Simulation summary

## Sb$_4$SSe$_3$Te$_2$ in R3m, under biaxial strain of -1% in the (0001) plane
r2SCAN+rVV10 results
direction-averaged hole mass m$_h$ (harmonic mean): 2.209 m₀

## C49 ZrSi$_2$
PBEsol results
N(E) within ~0.2 eV of E$_F$: 0.230 states/eV per atom